First-principles data

## SnGe2N4 [P21/m]
DFT-LDA results
remark: doubtful: it includes the strain energy of another functional's geometry
enthalpy of mixing ΔH_mix from the P63/m end members Sn3N4 and Ge3N4: 35.73 meV/atom